DFT results

HSE06 gives H2K4O in R-3m, no. 166 a computed direct band gap of 3.59 eV and a density of 1.67 g cm⁻³.